Within r2SCAN+rVV10, aniline adsorbed on W(110), with half a layer of O in threefold hollows (2×1) (intact molecule, surface coverage 0.88 nm^-2) is found to have a shortest N-W bond length between adsorbate and surface of 2.36 angstrom, a largest Δr(C–N) upon adsorption of 0.053 angstrom and a largest Δr(N–H) upon adsorption of 0.012 angstrom. BuNH2 adsorbed on bare monoclinic WO3(001) (intact molecule, surface coverage 0.92 nm^-2) was studied in r2SCAN+rVV10, where its shortest N-W bond length between adsorbate and surface equals 2.34 angstrom, its shortest hydrogen bond donated by the adsorbate's N-H group, H···O distance equals 2.10 angstrom, its largest Δr(C–N) upon adsorption equals 0.027 angstrom and its largest change in carbon-carbon bond length on adsorption equals -0.012 angstrom. atomic nitrogen on an unsupported WS₂ monolayer (coverage of 0.72 nm⁻²) was studied in r2SCAN+rVV10 (remark: at best metastable, as a reacted form is lower in r2SCAN+rVV10), where its shortest N-W bond length between adsorbate and surface equals 1.96 angstrom. Within RPBE, NH₃ on the clean (001) surface of tetragonal β-Mo₂N-type W₂N (intact molecule, surface coverage 0.68 nm^-2) (remark: the surface is metastable, as it has a lower form) is found to have a shortest N-W bond length between adsorbate and surface of 2.29 angstrom.